Calculated properties

Crystal & System & Method & Remark & Initial-state Zn 1s binding-energy shift (relative to its element's mean in the defect-free film) [eV] & Initial-state Zn 1s binding-energy shift (relative to the same atom without the defect) [eV] \\
\hline
amorphous In-Zn oxide (In:Zn = 1:2) & Zn atom (bonded to 4 O and 1 H; to 5 O without the defect; 2.06 Å from the defect) at an O vacancy holding one H (charge +1; as H on metal; the missing O was bonded to 2 In and 2 Zn; nearest metals Zn at 2.0 Å, Zn at 2.1 Å, In at 2.1 Å, In at 2.4 Å and Zn at 3.4 Å) & r²SCAN & not checked against measurements; a learned potential made the glass; without the cell's charged background, about 0.2 eV higher per unit of positive charge; with the core hole its sign may differ & 0.05 & 0.76 \\
amorphous InGaZnO4 (cooled at 3 K/ps) & Zn atom (bonded to 4 O; 3.26 Å from the defect) at an O vacancy (charge 0; the missing O was bonded to 2 In, 1 Ga and 1 Zn; nearest metals Ga at 1.5 Å, Zn at 1.8 Å, In at 2.0 Å, In at 2.5 Å and Zn at 3.3 Å) & r²SCAN & not checked against measurements; a learned potential made the glass; with the core hole its sign may differ & -0.28 & -0.09 \\